[B2GP-PLYP-D3(BJ)//ωB97X-D3(BJ)] gaseous MoBr(CO)4, name: bromotetracarbonylmolybdenum (remark: not checked against measurements): vertical ionization energy = 8.47 eV, vertical electron affinity = 3.35 eV, adiabatic electron affinity = 3.75 eV, anion vertical detachment energy = 4.07 eV
[PBE0-D3(BJ)//ωB97X-D3(BJ)] gaseous AlH3(thf), name: trihydrido(tetrahydrofuran)aluminium (remark: not checked against measurements): vertical ionization energy = 9.50 eV, adiabatic ionization energy = 8.26 eV
[PBE0-D3(BJ)//ωB97X-D3(BJ)] gaseous GeCl(NMe2)2, name: chlorobis(dimethylamido)germanium (remark: not checked against measurements): vertical ionization energy = 7.56 eV, adiabatic ionization energy = 6.47 eV, vertical electron affinity = 1.50 eV, adiabatic electron affinity = 2.31 eV, anion vertical detachment energy = 2.66 eV
[CCSD(T)//ωB97X-D3(BJ)] gaseous Ni(OMe)2, name: dimethoxonickel (remark: not checked against measurements): vertical ionization energy = 9.48 eV, vertical electron affinity = 1.28 eV, adiabatic electron affinity = 1.60 eV, anion vertical detachment energy = 2.00 eV
[CCSD(T)//ωB97X-D3(BJ)] gaseous InI2, name: indium diiodide (remark: not checked against measurements): vertical ionization energy = 7.98 eV, adiabatic ionization energy = 7.37 eV, adiabatic electron affinity = 3.32 eV
[ωB97M-V//ωB97X-D3(BJ)] gaseous SnMe3(dmae), name: (2-dimethylaminoethoxo)trimethyltin (remark: not checked against measurements): vertical ionization energy = 8.44 eV, adiabatic ionization energy = 7.20 eV
[PBE0-D3(BJ)//ωB97X-D3(BJ)] gaseous As(NH2), name: amidoarsenic (remark: not checked against measurements; a ground state's spin is unsure): vertical ionization energy = 7.87 eV, adiabatic ionization energy = 7.56 eV, vertical electron affinity = 0.61 eV, adiabatic electron affinity = 0.66 eV
[ωB97M-V//ωB97X-D3(BJ)] gaseous RhH(CO)4, name: tetracarbonylhydridorhodium (remark: not checked against measurements): vertical ionization energy = 8.87 eV, adiabatic ionization energy = 7.91 eV, adiabatic electron affinity (the anion is rearranged) = 0.33 eV, anion vertical detachment energy (the anion is rearranged) = 1.82 eV
[B2GP-PLYP-D3(BJ)//ωB97X-D3(BJ)] gaseous Si(nPr)(OMe), name: methoxo(propyl)silicon (remark: not checked against measurements): vertical ionization energy = 8.01 eV, adiabatic ionization energy = 7.54 eV, adiabatic electron affinity = 0.13 eV, anion vertical detachment energy = 0.31 eV
[ωB97M-V//ωB97X-D3(BJ)] gaseous CHFClI, name: chlorofluoroiodomethane: vertical ionization energy = 9.93 eV, adiabatic ionization energy = 9.84 eV
[r²SCAN-D4//ωB97X-D3(BJ)] gaseous ZnCl(NSi2H6), name: chloro(disilylamido)zinc (remark: not checked against measurements): vertical ionization energy = 9.26 eV, adiabatic ionization energy = 8.93 eV, adiabatic electron affinity = 1.16 eV, anion vertical detachment energy = 2.61 eV
[PBE0-D3(BJ)//ωB97X-D3(BJ)] gaseous MoO2(OMe), name: methoxodioxomolybdenum (remark: not checked against measurements): vertical ionization energy = 8.95 eV, adiabatic ionization energy = 8.60 eV, vertical electron affinity = 1.47 eV, adiabatic electron affinity = 1.68 eV, anion vertical detachment energy = 1.80 eV
[ωB97M-V//ωB97X-D3(BJ)] gaseous RuH4, name: ruthenium tetrahydride (remark: not checked against measurements): vertical ionization energy = 8.74 eV, adiabatic ionization energy (the cation is rearranged) = 7.77 eV, vertical electron affinity = 0.19 eV, adiabatic electron affinity = 0.87 eV
[PBE0-D3(BJ)//ωB97X-D3(BJ)] gaseous TeH(NMe2), name: (dimethylamido)hydridotellurium (remark: not checked against measurements): vertical ionization energy = 8.29 eV, adiabatic ionization energy = 7.37 eV, adiabatic electron affinity (the anion is in loosely held pieces) = 0.77 eV, anion vertical detachment energy (the anion is in loosely held pieces) = 2.32 eV
[PBE0-D3(BJ)//ωB97X-D3(BJ)] gaseous S(OH)2, name: dihydroxosulfur (remark: not checked against measurements): vertical ionization energy = 9.23 eV, adiabatic ionization energy = 8.69 eV
[CCSD(T)//ωB97X-D3(BJ)] gaseous CoOCl, name: chlorooxocobalt (remark: not checked against measurements): vertical ionization energy = 11.36 eV, vertical electron affinity = 2.78 eV, adiabatic electron affinity = 2.80 eV, anion vertical detachment energy = 2.89 eV